Compound & Symmetry & System & Theory & low-frequency dielectric constant \\
\hline
MgZnO$_{2}$ & R$\bar{3}$m, #166 & biaxial ε$_{∥}$ = -1.2%, (0001) plane & GGA-PBEsol & 15 \\